Simulation summary

Q: What does r²SCAN+U give for NaLi2VO4 (space group I-42m)?
A: The density is 2.80 g/cm³ and the energy above competing phases is 12 meV/atom.

Q: What does r²SCAN give for disodium trisilicate (space group Cmc2_1, orthorhombic)?
A: The mean surface energy of the equilibrium shape is 0.79 J/m², the share of the equilibrium shape on its main form of face is 58 % and the flatness of the equilibrium shape is 3.43.

Task: estimate the r²SCAN result for MnP-type nickel monogermanide.
Answer: shear modulus 71 GPa and Young's modulus 184 GPa

Task: estimate the rev-vdW-DF2 result for Ti3HBr5 (space group Cm).
Answer: magnetic moment 0.00 μB/atom

Task: estimate the r²SCAN result for intermetallic BaNi5Ga3 (space group P-6m2, hexagonal).
Answer: magnetic moment 0.00 μB/atom

Task: estimate the the study of adsorption in HSE06 (starting from r²SCAN's structures) result for the (0001) surface of intermetallic Mg4Zn7Al10 (space group P-3, trigonal).
Answer: adsorption energy of Cl by HSE06 -1.17 eV, adsorption energy of OH by HSE06 -0.70 eV and adsorption energy of Cl less that of OH by HSE06 -0.47 eV

Task: estimate the r²SCAN+rVV10 result for the (100) surface of ordered BeTe0.25Se0.75 (space group Pmm2, orthorhombic).
Answer: surface energy 0.63 J/m2

Task: estimate the r²SCAN result for UReB4 (space group P-6).
Answer: volume 10.4 Å³/atom

Q: What does PBEsol give for SrGe (space group P212121)?
A: The magnetic moment is 0.00 μB/atom.

Task: estimate the PBE0 result for CaLuHfO3N (space group Pnma).
Answer: computed least direct gap 4.53 eV, computed band gap with spin-orbit coupling 4.46 eV, density 8.68 g/cm³ and energy above competing phases 18 meV/atom

Q: What does r²SCAN give for CoTi2Se4 (space group C2/m)?
A: The density is 5.88 g/cm³, the energy above competing phases is 25 meV/atom, the cohesive energy is 4.55 eV/atom and the states at Fermi level is 0.46 per eV per atom.

Q: What does RPBE give for the (110) surface of magnesium scandium rhodium telluride (MgSc3Rh4Te4) (space group P-43m, cubic)?
A: The adsorption energy of H by RPBE is -0.24 eV.

Q: What does HSE06 give for Mn4Se3Br2 (space group P-3m1)?
A: The computed least direct gap is 1.22 eV.

Q: What does HSE06 give for InPb2Te2Br (space group Immm, orthorhombic)?
A: The computed band gap is 0.61 eV.

Task: estimate the HSE06 result for ordered Ge0.25Si0.75 (space group I-42d, tetragonal).
Answer: computed least direct gap 1.18 eV, computed band gap with spin-orbit coupling 1.06 eV, density 3.14 g/cm³ and energy above competing phases 10 meV/atom

Q: What does r²SCAN give for trimagnesium dinitride (space group R-3c, rhombohedral)?
A: The bulk modulus is 122 GPa.

Task: estimate the r²SCAN+rVV10 result for silver cadmium tin selenide (Ag2CdSnSe4) (space group Pc, monoclinic).
Answer: shear modulus 11 GPa and Young's modulus 32 GPa

Q: What does r²SCAN give for the (111) surface of Sr8Al12AsO24I (space group P-43m) (remark: may be polar)?
A: The surface energy is 1.27 J/m2.

Task: estimate the r²SCAN result for Ru2Fe3Mn3Zr2Sc2 (space group P-6m2, hexagonal).
Answer: formation energy -0.27 eV/atom

Q: What does r²SCAN+rVV10 give for the (0001) surface of Na5B6C2N4 (space group P-3)?
A: The surface energy is 0.19 J/m2.

Task: estimate the r²SCAN result for the (21-30) surface of intermetallic Re3Pt4 (space group P6_3/m, hexagonal).
Answer: work function 4.78 eV

Task: estimate the the study of a defect in HSE06 (with r²SCAN+rVV10's lattice and size correction) result for In on Be's site in ZnBePN3 (space group Cc).
Answer: In's donor level below the conduction-band bottom, by HSE06 0.90 eV, defect's acceptor level by HSE06, above the valence-band top 4.76 eV and defect's deepest level by HSE06, from the nearer band edge 0.90 eV

Q: What does r²SCAN give for titanium cobalt silicide (Ti4Co7Si4) (space group P-43m, cubic)?
A: The formation energy is -0.67 eV/atom.

Q: What does r²SCAN give for strontium neodymium oxide (Sr2Nd2O5) (space group Cmcm, orthorhombic) (remark: 4f moments left out)?
A: The magnetic moment is 0.00 μB/atom.